Simulation summary

With r2SCAN, we obtain for the (010) face of Sn₂Ge₄Se₃Te₃ (space group #8) (thickness t = 18.8 Å) an electron affinity of 4.06 eV.

Calculations on a Hf_Sb center (site 1 of 2) in a sheet of Bi₂Sb₂S₃Te₃ (substituted fraction x = 1/4) with PW91 (remark: doubtful: it includes the strain energy of another functional's geometry) yield a substitution energy of -2.53 eV.

Calculations on the (100) face of LaNiBN (space group #129) (thickness t = 5.6 Å) with PBE (remark: doubtful: it includes the strain energy of another functional's geometry) yield a surface energy of 1.53 J/m².

With GLLB-SC, we obtain for a 2D sheet of aluminum monoselenide (space group #12) (3 layers thick) a hole mass (harmonic mean over directions) of 0.993 m_e.